Compound, Symmetry, Case, Functional, Remark, Result
Sn2Si2CGe3, #38, -3% strain applied along the [001] axis, DFT-HSE06, -, lowest optical phonon at the zone centre (negative if imaginary) 49.60 cm⁻¹
Cd4SnSeTe4, #160, -, DFT-r2SCAN, -, electron effective mass 0.33 electron masses
TlTeS, #1, +0.75% equibiaxial strain in (001), DFT-r2SCAN, without LO-TO splitting, highest zone-center phonon 331 cm⁻¹
CdRbAsBr3Cl3, #1, -, DFT-r2SCAN, -, bulk modulus 15 GPa